First-principles data

Task: estimate the r²SCAN+rVV10 shifted to the HSE06 gap result for Na3NpO4(OH)2·6H2O (C2/c).
Answer: E_onset (direct absorption, α = 1/μm) 4.61 eV, theoretical absorption onset relative to the band gap 0.92 eV, E_onset (direct absorption, α = 10/μm) 4.72 eV, direct-transition absorption coefficient α(589 nm) 0.00 per μm and ideal PCE at 0.5 μm absorber thickness (direct transitions only) 0.1 %